DFT results

1. GeMoSe3Te (Pm, No. 6): r2SCAN+rVV10 average DOS within approximately ±0.2 eV of the Fermi level 0.447 states/eV per atom